First-principles data

formula, case, method, shortest C-Cu distance from the solute [Å], Bader charge of the C solute [e], Voronoi volume of the C solute [Å³]
C at the fcc Cu Σ19(331)[1-10] symmetric tilt grain boundary, "most stable site, one solute atom per 1.11 nm²", r2SCAN meta-GGA, 2.03, -1.03, 8.0